Hf5AlC2 (P-6m2) | rSCAN | computed E_g: 0.00 eV